Calculated properties

Compound, Space group, experimental value, Theory, Remark, Result
Ga5PAs4, "R3m, #160", -, PET-OMAD-S+D3(BJ) (machine-learned potential), -, modulus of rigidity (Hill average) 39.03 GPa; VRH Young's modulus 99.41 GPa; c11 134.3 GPa; c12 47.39 GPa; c13 37.99 GPa; c33 142.7 GPa
Pb3Se4, Pbam, -, DFT-LDA, -, modulus of rigidity (Hill average) 18.32 GPa; VRH Young's modulus 45.47 GPa; Poisson's ratio (Voigt–Reuss–Hill average) 0.241; longitudinal sound velocity vl (polycrystalline) 2.560 km s⁻¹; vt (polycrystal) 1.495 km s⁻¹; elastic-constant Debye temperature TD 164.3 K
SiTeS, I212121, -, PET-OMAD-S (machine-learned potential), -, modulus of rigidity (Hill average) 16.02 GPa; VRH Young's modulus 38.27 GPa; maximum phonon frequency at Γ (simulation cell) 492.6 cm-1; Poisson's ratio (Voigt–Reuss–Hill average) 0.194; longitudinal sound velocity vl (polycrystalline) 3.328 km s⁻¹; vt (polycrystal) 2.050 km s⁻¹
Bi2CaBa4O2, "P4/mmm, #123", -, HISS+SOC, -, modulus of rigidity (Hill average) 21.23 GPa; VRH Young's modulus 54.34 GPa; c11 59.90 GPa; c12 38.44 GPa; c13 22.89 GPa; c33 81.71 GPa
Ca3SiO5, "P-43m, #215", Ca3SiO5 (phase not stated): Young's modulus 135 GPa, MACE-MPA-0+D3(BJ) (machine-learned potential), -, modulus of rigidity (Hill average) 45.31 GPa; VRH Young's modulus 119.5 GPa; c11 150.0 GPa; c12 90.00 GPa; c44 59.76 GPa; Poisson's ratio (Voigt–Reuss–Hill average) 0.319
Mg2Ge2P3As, "C2, #5", -, SevenNet-l3i5+D3(BJ) (machine-learned potential), -, modulus of rigidity (Hill average) 23.06 GPa; VRH Young's modulus 62.28 GPa; maximum phonon frequency at Γ (simulation cell) 370.3 cm-1; Poisson's ratio (Voigt–Reuss–Hill average) 0.351; longitudinal sound velocity vl (polycrystalline) 5.472 km s⁻¹; vt (polycrystal) 2.625 km s⁻¹
BeNaSb, "P-6m2, #187", -, DFT (PBEsol), -, modulus of rigidity (Hill average) 19.59 GPa; VRH Young's modulus 49.92 GPa; c11 124.8 GPa; c12 33.80 GPa; c13 3.33 GPa; c33 48.19 GPa
Mn4ZrTa, "F-43m, #216", -, HSE06 hybrid DFT, doubtful, modulus of rigidity (Hill average) 88.94 GPa; VRH Young's modulus 209.1 GPa; c11 209.3 GPa; c12 56.23 GPa; c44 98.33 GPa; Poisson's ratio (Voigt–Reuss–Hill average) 0.175
rock-salt CsBr, -, "CsBr (Pm-3m): shear modulus 8.6 GPa, Young's modulus 22.3 GPa (polycrystal, 300 K, Hill average computed from single-crystal elastic constants)", DFT (PBEsol), -, modulus of rigidity (Hill average) 5.67 GPa; VRH Young's modulus 14.79 GPa; c11 29.95 GPa; c12 3.94 GPa; c44 3.00 GPa; maximum phonon frequency at Γ (simulation cell) 75.39 cm-1
RhNa2CsCl6, "R-3, #148", -, DFT (PBEsol), -, modulus of rigidity (Hill average) 6.75 GPa; VRH Young's modulus 17.49 GPa; c11 29.88 GPa; c12 11.42 GPa; c13 7.24 GPa
SnCu2SSe2, "Cmc2_1, #36", -, MACE-MPA-0 (machine-learned potential), -, modulus of rigidity (Hill average) 18.74 GPa; VRH Young's modulus 50.32 GPa; Poisson's ratio (Voigt–Reuss–Hill average) 0.343; longitudinal sound velocity vl (polycrystalline) 3.845 km s⁻¹; vt (polycrystal) 1.881 km s⁻¹; elastic-constant Debye temperature TD 221.9 K
ZnGeN2, "R-3m, #166", -, SevenNet-l3i5 (machine-learned potential), -, modulus of rigidity (Hill average) 39.32 GPa; VRH Young's modulus 110.9 GPa; c11 370.7 GPa; c12 172.1 GPa; c13 117.2 GPa; c33 320.4 GPa